First-principles data

| Compound | Space group | Functional | Remark | ΔE(*O) − ΔE(*CO) (GGA-RPBE) [eV] |
|---|---|---|---|---|
| Rh3In5SiTe | Fmm2, No. 42 | RPBE | +0.99 eV and +0.89 eV on other faces | 2.03 |
| C49-titanium disilicide | - | RPBE | - | 0.04 |